Calculated properties

formula & case & theory & remark & min E$_{seg}$ vs. substitutional solute in bulk RhAl (E$_{seg}$ < 0: segregation favored) [eV] \\
\hline
Co→Rh substitution (Co in place of Rh) at the Σ3 (111)[1-10] symmetric tilt GB in CsCl-structure RhAl & Γ = 1/0.61 atoms/nm² & r2SCAN & not checked against measurements & 0.09 \\